Computed values

## LaLuAl2O6 (space group No. 155)
DFT-PBEsol results
volume: 10.5 Å³/atom

## TaNbCN (space group No. 6), -1.5% [100] uniaxial strain
DFT-r2SCAN results
volume: 13.5 Å³/atom

## MoTe4Br, free-standing 2D crystal, uniaxially strained in-plane by +2%, normal to a shortest lattice vector, remaining dimensions unchanged
DFT-r2SCAN results
remark: without LO-TO splitting
highest zone-center phonon: 280 cm-1

## BaFe2HfO6 (space group No. 146)
SevenNet-l3i5 (machine-learned potential) results
lowest optical phonon at the zone centre (negative if imaginary): 108.2 cm⁻¹

## SnGe3Se4 (space group Pm), -3% biaxial strain in the (001) plane
rev-vdW-DF2 results
longest distance from Sn to its first shell of neighbours: 2.825 Å
strain normal to the (001) plane: 1.447 %

## HfTiC (space group No. 160), -1% (0001) biaxial strain
DFT-PBE results
density of states within about 0.2 eV of the Fermi level: 0.606 states/eV per atom
mean Fermi velocity: 3.114 10⁵ m/s
energy relative to the unstrained cell: 3.093 meV/atom
mean in-plane stress, positive in tension: -3.345 GPa

## Hf2Zr3TiN6 (space group No. 8)
PET-MAD-S 1.6 (machine-learned potential) results
volume: 11.6 Å³/atom

## WReO6 (space group No. 123)
LDA (VWN) results
density of states within about 0.2 eV of the Fermi level: 0.165 states/eV per atom

## α-quartz SiO2 (space group No. 154), +2.4% (0001) biaxial strain
DFT-PBE results
static dielectric constant: 4.5
expt.: unstrained SiO2 (quartz, P3121): static permittivity = 4.5 (at 1.8 GHz)

## ordered W0.5Mo0.5O2 (space group No. 187), -2% (0001) biaxial strain
HSE06@PBE results
calculated band gap: 1.73 eV

## BiVSe4 (space group No. 187)
PBE+D3(BJ) results
formation energy: -0.23 eV/atom

## ordered InGa0.5Al0.5O3 (space group No. 146), -3% (0001) biaxial strain
DFT-PBEsol results
mean in-plane stress, positive in tension: -13.87 GPa

## Hf5NbC3N3 (space group P3m1)
MACE-MPA-0 (machine-learned potential) results
volume: 11.8 Å³/atom

## ordered ZrSi0.5Ge0.5O4 (space group No. 47), -1% (010) biaxial strain
DFT-PBEsol results
volume: 10.7 Å³/atom

## In3P2As (space group No. 119)
PET-OMat-S (machine-learned potential) results
shear modulus (Hill average): 29.37 GPa
Young's modulus (Hill average): 74.58 GPa
elastic constant C11: 99.41 GPa
elastic constant C12: 21.44 GPa
elastic constant C13: 41.13 GPa
elastic constant C33: 79.20 GPa

## rhombohedral perovskite BiAlO3, 2.5 GPa, relaxed from R3c
PBE0@PBE results
calculated band gap: 4.86 eV

## ordered In0.5Ga0.5S0.5Se0.5, free-standing 2D crystal, biaxial in-plane strain ε = -1.5%
r2SCAN+D4 results
calculated band gap: 1.80 eV

## BaHfIr6Si4 (space group No. 191)
DFT-PBEsol results
volume: 16.2 Å³/atom

## SiC (space group No. 186)
DFT-PBE results
remark: doubtful: it includes the strain energy of another functional's geometry
formation energy: -0.24 eV/atom
expt.: SiC (phase not stated): formation enthalpy = -67 kJ/mol (298 K)

## MoIr9 (space group No. 187)
DFT-r2SCAN results
calculated band gap: 0.00 eV

## ordered Ga0.5Al0.5As0.5Sb0.5 (space group No. 156), +2.4% [1-100] uniaxial strain
DFT-PBE results
volume: 27.4 Å³/atom

## Ag3Cu3Sn2 (space group No. 25)
DFT-PBE results
lattice constant a: 4.610 Å
lattice constant b: 5.885 Å
lattice constant c: 5.058 Å
density: 9.095 g/cm³
mean distance to the nearest neighbour: 2.799 Å
shortest distance from Sn to its first shell of neighbours: 2.816 Å

## 3R-MoTe2
HSE06@PBE results
calculated band gap: 1.11 eV
expt.: MoTe2 (P63/mmc): band gap = 1.0 eV (single crystal, resistivity versus temperature)

## ordered Zr0.2Hf0.8N (space group No. 71)
AM05 results
density of states within about 0.2 eV of the Fermi level: 0.292 states/eV per atom